## tetragonal WSi2 (tungsten disilicide) in I4/mmm, point defect In(W), element-rich limits at μi = μi(pure element) or where a vacancy formation energy reaches zero, other compounds neglected
optB86b-vdW on r²SCAN geometries results
remark: not checked against measurements; may not be converged with the cell's size
E_sol(In), W-rich, μ_In = E_bulk(In): 5.14 eV
E_sol(In), Si-rich, μ_In = E_bulk(In): 4.22 eV

## cubic NiAl (nickel monoaluminide) in Pm-3m, point defect Si(Al)
DFT-r2SCAN results
remark: not checked against measurements
heat of solution of silicon (references: bulk Si and bulk Al): 0.38 eV

## a-C:H network whose H atomic fraction is 36% (represented by C96H54), one CH4 molecule, most stable location in one simulation box, center-to-nearest-atom distance in undisturbed glass: 2.25 Å, shortest H···H contact: 1.80 Å
PBE0-D3(BJ) on r²SCAN+rVV10 geometries results
remark: not checked against measurements; the glass is a bond-switching model
solution energy E_sol (gas-phase reference, negative = bound): 0.02 eV

## single La atom inserted into an amorphous SiCN:H network with 39 at.% H, net charge 0, mean of per-cell minimum-energy sites
DD-PBE0 on r²SCAN geometries results
remark: not checked against measurements; the glass is a bond-switching model
solution energy with a gas-phase La atom as reference: -3.85 eV

## PtAl2 in Fm-3m, interstitial Cl, most stable site, Cl taken from HCl with release of H2
PBEsol on rescaled r²SCAN geometries results
remark: not checked against measurements; a lower, broken-up form of the interstitial isn't counted
solution energy without ZPE correction: 3.01 eV
zero-point-corrected dissolution energy (zero-point term from r²SCAN): 2.99 eV

## low-k organosilicate glass (SiCOH) with a 2:3 CH3:Si ratio (Si27C18O45H54 supercell), one CH4 molecule, most stable location in one simulation box, center-to-nearest-atom distance in undisturbed glass: 1.04 Å, shortest H···H contact: 2.46 Å
r²SCAN+rVV10 results
remark: not checked against measurements; the glass is a bond-switching model
solution energy E_sol (gas-phase reference, negative = bound): -0.26 eV
zero-point energy correction to the solution energy: 0.05 eV

## densified SiO2 glass, one NO molecule, at the minimum-energy site of one simulation cell, centre 2.82 Å from the closest atom of the guest-free glass, closest contact N···O = 2.65 Å
r²SCAN+rVV10 results
remark: not checked against measurements; the glass is a bond-switching model; the search can miss sites where the gas takes an electron or reacts
solution energy E_sol (gas-phase reference, negative = bound): -0.19 eV
zero-point energy correction to the solution energy: 0.04 eV

## an extra Cu atom in amorphous Y2O3, charge -1, Fermi level at mid-gap, mean over cells' lowest sites
DD-PBE0 on r²SCAN geometries results
remark: not checked against measurements; a learned potential made the glass; charge or spin leaves the guest in some cells; the glass settled further in some cells
solution energy with a gas-phase Cu atom as reference: -0.26 eV

## orthorhombic TiSi2 (titanium disilicide) in Fddd, point defect Co(Si)
PBEsol on r²SCAN geometries results
remark: not checked against measurements
heat of solution of cobalt (references: bulk Co and bulk Si): 1.63 eV

## interstitially incorporated Al in amorphous Y2Si2O7, q = +1, midgap Fermi level, mean over the most stable site in each supercell
PBEsol on r²SCAN geometries results
remark: not checked against measurements; a learned potential made the glass
solution energy referenced to bulk Al: -1.06 eV
solution energy with a gas-phase Al atom as reference: -4.87 eV

## interstitially incorporated Cs in amorphous SiO2, q = +1, midgap Fermi level, mean over the most stable site in each supercell
r²SCAN+rVV10 on r²SCAN geometries results
remark: not checked against measurements; a learned potential made the glass
solution energy referenced to bulk Cs: -2.96 eV
solution energy with a gas-phase Cs atom as reference: -3.73 eV

## cubic TiN (titanium nitride) in Fm-3m, V_Ti–I complex, I coordinated by 6 N and 4 Ti, vacancy formation energy included, I referenced to I2 gas and removed Ti to elemental Ti
r²SCAN+rVV10 on rescaled r²SCAN geometries results
remark: not checked against measurements
solution energy without ZPE correction: 13.13 eV
zero-point-corrected dissolution energy (zero-point term from r²SCAN): 13.16 eV

## hexagonal VSi2 (vanadium disilicide) in P6222, V_Si–H complex, H coordinated by 2 V and 1 Si, vacancy formation energy included, H referenced to H2 gas and removed Si to elemental Si
r²SCAN+rVV10 on rescaled r²SCAN geometries results
remark: not checked against measurements
solution energy without ZPE correction: 2.21 eV
zero-point-corrected dissolution energy (zero-point term from r²SCAN): 2.24 eV

## cubic WN (tungsten mononitride) in Pm-3m, point defect Cu(i)
RPBE on r²SCAN geometries results
remark: not checked against measurements
solution energy of Cu relative to bulk Cu: 2.67 eV

## phosphosilicate glass with one P to eight Si (modelled as Si32P4O74), one CO2 molecule, at one cell's lowest site, centred 2.78 Å from the nearest atom of the undisturbed glass, closest contact C to O 2.82 Å
rev-vdW-DF2 on r²SCAN+rVV10 geometries results
remark: not checked against measurements; the glass is a bond-switching model
solution energy E_sol (gas-phase reference, negative = bound): -0.41 eV

## hexagonal NbN (niobium nitride) in P-6m2, point defect Si(N)
optB86b-vdW on r²SCAN geometries results
remark: not checked against measurements
dissolution energy of Si with bulk Si and N2 as reference states: 5.71 eV

## cubic IrAl in Pm-3m, V_Al–S complex, S coordinated by 6 Ir and 2 Al, vacancy formation energy included, S referenced to S2 gas and removed Al to elemental Al
r²SCAN+rVV10 on rescaled r²SCAN geometries results
remark: not checked against measurements; the real crystal is probably full of vacancies, unlike this ideal one
solution energy without ZPE correction: 4.23 eV
zero-point-corrected dissolution energy (zero-point term from r²SCAN): 4.26 eV

## InGaZnO4 glass, one H2O molecule, at the minimum-energy site of one simulation cell, centre 2.07 Å from the closest atom of the guest-free glass, closest contact H···O = 1.62 Å
rev-vdW-DF2 on r²SCAN+rVV10 geometries results
remark: not checked against measurements; a learned potential made the glass; for the intact gas, which may also react with the glass
solution energy E_sol (gas-phase reference, negative = bound): -0.62 eV

## hydrogenated amorphous silicon carbonitride (SiCN:H) with 39% H (modelled as Si36N22C28H54), one Ne atom, at one cell's lowest site, centred 2.33 Å from the nearest atom of the undisturbed glass, closest contact Ne to H 2.34 Å
rev-vdW-DF2 on r²SCAN+rVV10 geometries results
remark: not checked against measurements; the glass is a bond-switching model
solution energy E_sol (gas-phase reference, negative = bound): -0.08 eV

## tetragonal Ta4N3 in I4/mmm, point defect W(Ta), ordered alloy, lowest of the nonequivalent sites, rich conditions capped by the pure elements or the onset of spontaneous vacancies, other compounds excluded
RPBE on r²SCAN geometries results
remark: not checked against measurements
E_sol(W), Ta-rich, μ_W = E_bulk(W): 1.05 eV
E_sol(W), N-rich, μ_W = E_bulk(W): 0.97 eV

## fluorosilicate glass (SiOF) with 7 atomic percent fluorine (model composition Si36F8O68), one HCl molecule, at the minimum-energy site of one simulation cell, centre 3.12 Å from the closest atom of the guest-free glass, closest contact H···F = 2.01 Å
rev-vdW-DF2 on r²SCAN+rVV10 geometries results
remark: not checked against measurements; the glass is a bond-switching model
solution energy E_sol (gas-phase reference, negative = bound): -0.44 eV

## hexagonal Ti2AlC in P63/mmc, point defect O(i), lowest-energy site, O coordinated by 3 Al and 2 Ti, O from H2O with H2 as by-product
r²SCAN+rVV10 on rescaled r²SCAN geometries results
remark: not checked against measurements
solution energy without ZPE correction: -1.68 eV
zero-point-corrected dissolution energy (zero-point term from r²SCAN): -1.91 eV

## Ta in Im-3m, interstitial F, most stable site, F next to 6 Ta, F taken from HF with release of H2
DFT-r2SCAN results
remark: not checked against measurements
solution energy without ZPE correction: 0.96 eV
E_sol (with ZPE): 0.91 eV

## cubic TaC (tantalum carbide) in Fm-3m, point defect Zn(i)
DFT-r2SCAN results
remark: not checked against measurements
solution energy of Zn relative to bulk Zn: 8.10 eV